First-principles data

1. Ni₄GeSi₃ in R3, #146, Sb_Ge, sublattice concentration 1/4: DFT (PBEsol) substitutional energy 1.6 eV
2. PbGe₃ in P4̄m2, #115, Sb_Pb, sublattice concentration 1/8: SevenNet-0 (machine-learned potential) substitutional energy -0.4 eV
3. Pt₂S₂SeTe in P3m1, #156, P_S (site 2 of 2), sublattice concentration 1/8: PBE+D3(BJ) substitutional energy 0.2 eV
4. Si4Ge3C in R3m, Ga substituting for Si (site 2 of 2), under +3% of biaxial strain in the (111) plane, 1 in 16: MACE-MPA-0 (machine-learned potential) substitutional energy -0.1 eV
5. GaInN₂ in P3m1, #156, Hg_In, sublattice concentration 1/9: DFT (PBE) substitutional energy 3.3 eV
6. Nb₂TaHf₃N₆ in P3m1, #156, Ti_Hf (site 1 of 3), sublattice concentration 1/12: DFT-LDA substitutional energy 0.0 eV
7. Pt₄GeSi₃ in Pm, #6, Sb_Si (site 3 of 3), sublattice concentration 1/12: PET-OMAD-S (machine-learned potential) substitutional energy 1.2 eV
8. Ru₂PS₂Br in P2₁, #4, Se_Br, sublattice concentration 1/4: PET-OMat-S (machine-learned potential) substitutional energy -0.5 eV
9. Ga₃In₃P₂As₄ in Pm, #6, Si_P (next to 1 Ga and 3 In), sublattice concentration 1/4: DFT (PBEsol) (remark: doubtful) substitutional energy 1.5 eV
10. alpha-trisilicon tetranitride, Ga_Si (site 1 of 2), sublattice concentration 1/12: PBE+D3(BJ) (remark: doubtful: it includes the strain energy of another functional's geometry) substitutional energy 4.0 eV
11. CuGaSe2 in P-4m2, Zn substituting for Ga, 1 in 8: DFT (PBE) (remark: doubtful: it includes the strain energy of another functional's geometry) substitutional energy 0.0 eV
12. Cd2SeTe in P3m1, Sb substituting for Te, 1 in 9: DFT-LDA substitutional energy 1.4 eV